Simulation summary

crystal  case  theory  remark  IR intensity per cell from the dynamic dipole normal to the surface [km/mol]
Q³ α-cristobalite SiO2(101) surface (4.9 SiOH nm⁻²)  band of the antisymmetric deformation of CH3 bonded to C (6 modes per cell) at the reacting site after the step O-HfCl3* + tBuOH → O-HfCl2(OtBu)* + HCl (earlier: HfCl4 binds at O-H and loses Cl as HCl), cell area 1.6 nm²  rev-vdW-DF2  not checked against measurements; the product may have lower forms  7.0